First-principles data

## Y₅AuTe₄ (I4/m), (001) surface, 12.1 Å film
PBEsol results
remark: doubtful
density of states within about 0.2 eV of the Fermi level: 0.611 states/eV per atom

## MnPdTe₄ (C2/m), (010) surface, 6.0 Å film
r2SCAN results
density of states within about 0.2 eV of the Fermi level: 0.412 states/eV per atom
spin polarisation near the Fermi level: 36.06 %
largest spin moment on one atom: 4.327 μB

## Hf₂Se₃Te (Pm), atomically thin sheet, 2 layers
PBEsol results
density of states within about 0.2 eV of the Fermi level: 0.125 states/eV per atom

## PtPdSe₄ (C2/m)
r2SCAN+D3(BJ) results
density of states within about 0.2 eV of the Fermi level: 0.298 states/eV per atom

## Ce₂Ru₂Al, slab model of the (010) surface, about 10 Å thick
LDA results
density of states within about 0.2 eV of the Fermi level: 2.692 states/eV per atom

## Sc₃ZnGa₃Ge₂ (P-62m), (10-10) surface, 17.6 Å film
PBEsol results
density of states within about 0.2 eV of the Fermi level: 0.458 states/eV per atom

## PdAl₃ (Pnma), (100) surface, 16.8 Å film
r2SCAN results
density of states within about 0.2 eV of the Fermi level: 0.303 states/eV per atom

## Nb2Pt3 (Immm)
r2SCAN results
density of states within about 0.2 eV of the Fermi level: 0.561 states/eV per atom

## Pt₂CuIn (I4/mmm), (100) surface, 8.1 Å film
LDA results
density of states within about 0.2 eV of the Fermi level: 0.436 states/eV per atom

## CaLa₅ (P4/mmm), (110) surface, 10.3 Å film
r2SCAN results
density of states within about 0.2 eV of the Fermi level: 1.682 states/eV per atom

## V2Pt (Fmmm), (001) surface, 17.6 Å film
LDA (VWN) results
density of states within about 0.2 eV of the Fermi level: 1.375 states/eV per atom

## Ti3IrRh2 (P4/mmm), (101) surface, 8.4 Å film
PBEsol results
density of states within about 0.2 eV of the Fermi level: 0.770 states/eV per atom

## dinickel silicide (P4/nmm), (100) surface, 8.5 Å film
MS1 results
density of states within about 0.2 eV of the Fermi level: 0.346 states/eV per atom

## Y₅SiSe₅ (C2/m), (100) surface, 6.1 Å film
HSE06 results
density of states within about 0.2 eV of the Fermi level: 0.196 states/eV per atom

## MgCdTe₂ (C2/m)
LDA results
density of states within about 0.2 eV of the Fermi level: 0.309 states/eV per atom

## Mg₂Hf₂Pt₃ (R-3m), (10-11) surface, 11.7 Å film
rev-vdW-DF2 results
density of states within about 0.2 eV of the Fermi level: 0.441 states/eV per atom